DFT results

## Li2MnSn3O8 (R-3m)
r2SCAN+U results
nearest neighbours (Li–O): 2.05 Å
nearest neighbours (Sn–O): 2.07 Å
nearest neighbours (Mn–O): 2.20 Å